{"compound": "ordered Sn0.5Ge2.5C", "space_group": "#160", "method": "GFN1-xTB (tight binding)", "K_0 [GPa]": 64}
{"compound": "Pt4Ag3", "space_group": "#139", "method": "PBEsol", "K_0 [GPa]": 199}
{"compound": "MgZnGeO4", "space_group": "#74", "method": "SevenNet-l3i5 (machine-learned potential)", "K_0 [GPa]": 161}
{"compound": "LaPtPdIn", "space_group": "R3m", "method": "PET-OMat-S (machine-learned potential)", "K_0 [GPa]": 84}
{"compound": "Pb3GeS3Se", "space_group": "#47", "method": "PET-OMAD-S (machine-learned potential)", "K_0 [GPa]": 56}
{"compound": "Sn4Te5", "space_group": "#87", "method": "HSE06", "K_0 [GPa]": 34}
{"compound": "Hg3S2Te", "space_group": "P63mc", "method": "PET-OMAD-S (machine-learned potential)", "K_0 [GPa]": 49}
{"compound": "ordered ZnS0.25Se0.5Te0.25", "space_group": "#8", "method": "SevenNet-0 (machine-learned potential)", "K_0 [GPa]": 56}
{"compound": "SrCaAl4O8", "space_group": "Pm", "method": "HSE06", "K_0 [GPa]": 161}
{"compound": "RuCo2Ga", "space_group": "#225", "method": "HISS", "K_0 [GPa]": 141}
{"compound": "MgSc2Pd3", "space_group": "P4/mmm", "method": "PET-OMat-S (machine-learned potential)", "K_0 [GPa]": 98}
{"compound": "LaCu3", "space_group": "#166", "method": "PET-OMat-S (machine-learned potential)", "K_0 [GPa]": 74}